AlN(0001), with three F for every four top Al atoms, surface Al atom (bonded to 3 N, and to N of the adsorbate; 1.6 Å below the adsorbate-free surface's top heavy atom; one of 2 alike) beside intact adsorbed Hf(NMe2)4, coverage 1.00 per nm²; r2SCAN ΔSCF on r2SCAN+rVV10 geometries (remark: its lab check passed, but had no case like this; the slab has an unscreened polarization field; partly dissociated, with a bond stretched by over 18%; a bond of the surface opens); final-state (screening) contribution to the Al 2p3/2 binding energy shift from the substrate line: 0.00 eV
reconstructed bare β-Si3N4(0001), one impact of a neutral 25 eV Ne atom, normal impact, in-plane distance from the aim point 1.78 Å for N (depth 0.8 Å) and 0.46 Å for Si (depth 1.9 Å), sample at 0 K, depths referenced to the topmost host atom, negative outward; r2SCAN molecular dynamics (remark: one trajectory, not a mean); ΔE_pot at 115.8 fs: 7.30 eV; ΔE_pot at 157 fs: 6.62 eV